DFT (PBEsol) run on β-Ga2O3 [C2/m], interstitial Ni, charge +2, 2 unpaired electrons finished: Ni–O distance (6th nearest O atom) = 2.25 Å, bond-stretching force constant k between Ni and its 6th closest O atom = 0.0 eV/Å², nearest-neighbor Ni–Ga distance = 2.34 Å, spring constant for stretching between nickel and the closest gallium atom = 7.6 eV/Å², Ni–Ga distance to the 2nd nearest Ga atom = 2.49 Å, k_stretch(Ni–Ga) for the 2nd closest Ga atom to Ni = 4.7 eV/Å²